Calculated properties

Calculations on diffusion of the pair of substitutional Al and a vacancy on Si sites along the (114)[1-10] symmetric tilt grain boundary in C11b WSi2 with RPBE (remark: not checked against measurements) yield a ΔE_seg (reference: same defect in bulk WSi2, negative = segregation favored) of -1.81 eV.